{"formula": "hydroxylated m-ZrO2(-111) with 4.5 bridging OH/nm²", "case": "MoCl5 adsorbed on a full inhibitor layer of aniline (bound by aniline + OH* → C6H6N* + H2O; 2.3 per nm²), less one molecule per cell,, 1.33 nm² cell", "xc": "rev-vdW-DF2//r2SCAN+rVV10", "remark": "not checked against measurements; includes a rearrangement of the surface", "molecular adsorption energy (negative if bound) [eV]": -2.05}
{"formula": "Ru(0001) (clean surface)", "case": "pinacolborane adsorbed, 1.01 nm² cell", "xc": "optB88-vdW//r2SCAN+rVV10", "remark": "not checked against measurements", "molecular adsorption energy (negative if bound) [eV]": -0.59}
{"formula": "a-HfO2 with an OH site density of 6.7 sites/nm²", "case": "methoxo(methyl)bis(methylcyclopentadienyl)hafnium adsorbed on a full inhibitor layer of acetic acid (bound by AcOH + OH* → C2H3O2* + H2O; 6.7 per nm²), 1.19 nm² cell", "xc": "HSE06-D3(BJ)//r2SCAN+rVV10", "remark": "not checked against measurements; one patch of a glass that a learned potential made", "molecular adsorption energy (negative if bound) [eV]": -0.93}
{"formula": "a-SiO2 with 4.1 F/nm²", "case": "tricarbonyl(trimethylenemethane)ruthenium adsorbed, 1.45 nm² cell", "xc": "HSE06-D3(BJ)//r2SCAN+rVV10", "remark": "not checked against measurements; one patch of a glass that a learned potential made; the slab has a lower form", "molecular adsorption energy (negative if bound) [eV]": -0.78}
{"formula": "amorphous Al2O3 with 7.2 OH per nm²", "case": "HfI4 adsorbed, 1.11 nm² cell", "xc": "HSE06-D3(BJ)//r2SCAN+rVV10", "remark": "not checked against measurements; includes a surface proton's move; one patch of a glass that a learned potential made; the slab has a lower form", "molecular adsorption energy (negative if bound) [eV]": -2.93}
{"formula": "amorphous Si3N4 with 4.3×10¹⁴ cm⁻² NH2 and 4.3×10¹⁴ cm⁻² NH", "case": "H2O adsorbed on a full inhibitor layer of benzenethiol (bound by PhSH + NH2* → C6H5S* + NH3; 3.4 per nm²), 1.16 nm² cell", "xc": "ωB97M-V//r2SCAN+rVV10", "remark": "r2SCAN+rVV10 missed its lab check on layers' densities and losses; one patch of a glass that a learned potential made; the slab has a lower form", "molecular adsorption energy (negative if bound) [eV]": -0.25}
{"formula": "clean TiN(100) surface", "case": "MoCl5 adsorbed on a full inhibitor layer of hexafluoroacetylacetone (enol) (bound by Hhfac → C5HO2F6* + ½ H2; 2.8 per nm²), less one molecule per cell,, 1.78 nm² cell", "xc": "optB88-vdW//r2SCAN+rVV10", "remark": "not checked against measurements; its electronic state is in doubt", "molecular adsorption energy (negative if bound) [eV]": -4.17}
{"formula": "native oxide of molybdenum, modeled as amorphous MoO3 with 4.1 OH per nm²", "case": "Hf(NO3)4 adsorbed, 1.46 nm² cell", "xc": "rev-vdW-DF2//r2SCAN+rVV10", "remark": "not checked against measurements; one patch of a glass that a learned potential made", "molecular adsorption energy (negative if bound) [eV]": -0.97}
{"formula": "a-TiO2 with an OH site density of 4.1 sites/nm²", "case": "RuO4 adsorbed, 1.46 nm² cell", "xc": "rev-vdW-DF2//r2SCAN+rVV10", "remark": "not checked against measurements; one patch of a glass that a learned potential made", "molecular adsorption energy (negative if bound) [eV]": -0.45}
{"formula": "Cu(111) (clean surface)", "case": "ethanethiol adsorbed, 0.88 nm² cell", "xc": "rev-vdW-DF2//r2SCAN+rVV10", "remark": "this method missed its lab check on desorption", "molecular adsorption energy (negative if bound) [eV]": -0.74}
{"formula": "W(110) (clean surface)", "case": "HfCl4 adsorbed on a full inhibitor layer of tris(dimethylamino)(methyl)silane (bound by SiMe(NMe2)3 → SiC5H15N2* + C2H6N*; 1.3 per nm²), 1.48 nm² cell", "xc": "rev-vdW-DF2//r2SCAN+rVV10", "remark": "not checked against measurements", "molecular adsorption energy (negative if bound) [eV]": -0.40}
{"formula": "bare Mo(110)", "case": "MoCl5 adsorbed on a full inhibitor layer of acetic acid (bound by AcOH → C2H3O* + O* + ½ H2; 3.9 per nm²), less one molecule per cell,, 1.54 nm² cell", "xc": "r2SCAN+rVV10", "remark": "not checked against measurements", "molecular adsorption energy (negative if bound) [eV]": -4.06}
{"formula": "bare Pt(111)", "case": "tricarbonyl(1,3-cyclohexadiene)ruthenium adsorbed, 1.07 nm² cell", "xc": "optB88-vdW//r2SCAN+rVV10", "remark": "not checked against measurements; its electronic state is in doubt; the adsorbed molecule has a nearly broken bond", "molecular adsorption energy (negative if bound) [eV]": -2.49}
{"formula": "bare tetragonal W2N(001), of the β-Mo2N type", "case": "aniline adsorbed, 1.46 nm² cell", "xc": "r2SCAN+rVV10", "remark": "not checked against measurements; the slab has a lower form", "molecular adsorption energy (negative if bound) [eV]": -3.53}
{"formula": "a-Ta2O5 with an OH site density of 4.7 sites/nm²", "case": "tetrakis(dimethylamido)hafnium adsorbed on a full inhibitor layer of aniline (bound by aniline + OH* → C6H6N* + H2O; 3.9 per nm²), 1.27 nm² cell", "xc": "HSE06-D3(BJ)//r2SCAN+rVV10", "remark": "not checked against measurements; one patch of a glass that a learned potential made; the slab has a lower form", "molecular adsorption energy (negative if bound) [eV]": -0.82}
{"formula": "bare Si(100) in the p(2×2) buckled-dimer reconstruction", "case": "SiHCl3 adsorbed, 1.18 nm² cell", "xc": "rev-vdW-DF2//r2SCAN+rVV10", "remark": "this method missed its lab check on desorption", "molecular adsorption energy (negative if bound) [eV]": -0.43}
{"formula": "(0001) surface of wurtzite CoO bearing 5.7 bridging OH groups per square nanometre, representing cobalt native oxide", "case": "MoO2Cl2 adsorbed on a full inhibitor layer of acetic acid (bound by AcOH + OH* → C2H3O2* + H2O; 5.7 per nm²), 1.40 nm² cell", "xc": "HSE06-D3(BJ)//r2SCAN+rVV10", "remark": "not checked against measurements; its electronic state is in doubt", "molecular adsorption energy (negative if bound) [eV]": -0.29}
{"formula": "Cu2O(100) model of the Cu native oxide, with 5.6 bridging OH sites per nm²", "case": "isopropoxodimethylaluminium adsorbed, 1.43 nm² cell", "xc": "optB88-vdW//r2SCAN+rVV10", "remark": "not checked against measurements; includes a rearrangement of the surface", "molecular adsorption energy (negative if bound) [eV]": -1.73}
{"formula": "fully OH-covered 4H-SiC(0001) with one OH on each top Si site", "case": "tricarbonyl(trimethylenemethane)ruthenium adsorbed, 0.98 nm² cell", "xc": "ωB97M-V//r2SCAN+rVV10", "remark": "not checked against measurements; on the hexagonally stacked one of this polytype's two terraces", "molecular adsorption energy (negative if bound) [eV]": -0.53}
{"formula": "model Ru native oxide: disordered RuO2 overlayer on Ru(0001), 3.8 OH per nm²", "case": "HfCl4 adsorbed on a full inhibitor layer of aniline (bound by aniline + OH* → C6H6N* + H2O; 3.8 per nm²), less one molecule per cell,, 1.57 nm² cell", "xc": "r2SCAN+rVV10", "remark": "not checked against measurements; its electronic state is in doubt; one patch of a glass that a learned potential made", "molecular adsorption energy (negative if bound) [eV]": -1.59}
{"formula": "bare Co(0001)", "case": "ethanol adsorbed, 0.84 nm² cell", "xc": "optB88-vdW//r2SCAN+rVV10", "remark": "not checked against measurements", "molecular adsorption energy (negative if bound) [eV]": -0.69}
{"formula": "AlN(0001) with three NH2 and one NH3 per four surface Al atoms", "case": "MoO2Br2 adsorbed, 1.00 nm² cell", "xc": "ωB97M-V//r2SCAN+rVV10", "remark": "not checked against measurements; includes a surface proton's move; the polar slab has an unscreened field", "molecular adsorption energy (negative if bound) [eV]": -0.69}